- monoclinic ordered Sn$_{0.5}$Ge$_{0.5}$Se$_{0.25}$Te$_{0.75}$ (space group Cm, No. 8): LDA calculated band gap 0.19 eV
- gray tin (tin): vdW-DF-cx density of electronic states g(E) within roughly 0.4 eV on either side of the Fermi level 0.088 states/eV per atom
- monoclinic Co$_6$Hf$_2$ZrSi$_6$ (space group C2/m, No. 12), neutral Zr antisite on the Hf site (ZrHf), 30-atom cell: AM05 density of electronic states g(E) within roughly 0.4 eV on either side of the Fermi level 0.577 states/eV per atom
- monoclinic ordered Hg$_{0.5}$Zn$_{0.5}$S$_{0.75}$Te$_{0.25}$ (space group Pm, No. 6), substitutional Sb on the S site (SbS) (site 3 of 6), 1 in 12: LDA (remark: doubtful: it includes the strain energy of another functional's geometry) substitutional energy 1.50 eV
- WP2 (space group Cmc21), (100) surface, 9.5 Å film: r2SCAN surface energy γ 2.56 J m-2
- Cd4SSe3 (space group Pm), neutral Se-on-S antisite (site 1 of 2), 32-atom cell: PBEsol calculated largest energy gap near the Fermi level 0.610 eV, calculated highest occupied to lowest unoccupied eigenvalue gap 0.610 eV
- hexagonal ordered YTe$_{0.5}$S$_{0.5}$ (space group P6$_3$/mmc, No. 194): r2SCAN density of electronic states g(E) within roughly 0.4 eV on either side of the Fermi level 0.320 states/eV per atom
- CoVO4 (space group Cmcm), (100) surface, 8.1 Å film: HSE06 calculated band gap 1.61 eV
- tetragonal SrPd$_4$Bi$_2$ (space group P4$_2$/mnm, No. 136): optB88-vdW (remark: doubtful: it includes the strain energy of another functional's geometry) ΔH$_f$ -0.31 eV per atom
- (11$\bar{2}$0)-oriented rhombohedral CsCrSe$_2$ surface (space group R$\bar{3}$m, No. 166), 7.7 Å film: HISS highest spin moment of any atom 3.345 μ_B
- tetragonal LaPbO (space group P4/nmm, No. 129): HSE06 K$_0$ 61 GPa
- (010)-oriented orthorhombic Co$_5$NiGa$_6$ surface (space group Cmmm, No. 65), 6.0 Å film: SOGGA magnetization M 0.00 μB per atom
- tetragonal UPS (space group P4/nmm, No. 129), neutral P vacancy (VP), 24-atom cell: LDA density of electronic states g(E) within roughly 0.4 eV on either side of the Fermi level 1.797 states/eV per atom, spin polarisation near the Fermi level 54.59 %, highest spin moment of any atom 1.643 μ_B
- LaAg2O4 (space group I41/a), neutral O interstitial, 28-atom cell, from the pure elements: LDA (remark: doubtful: it includes the strain energy of another functional's geometry) defect formation enthalpy ΔH$_f$ 2.75 eV
- tetragonal MgRh$_4$In$_3$ (space group I4/mmm, No. 139), neutral Rh vacancy (VRh), 32-atom cell, from the pure elements: r²SCAN+SOC (remark: doubtful: it includes the strain energy of another functional's geometry) defect formation enthalpy ΔH$_f$ 1.08 eV
- (11$\bar{2}$0)-oriented wurtzite manganese telluride surface, 6.6 Å film: PBEsol (remark: not the ground state) mean nearest-neighbour (NN) spacing 2.662 Å, geometric slab thickness excluding atomic radii 4.748 Å, minimum nearest-neighbour distance 2.644 Å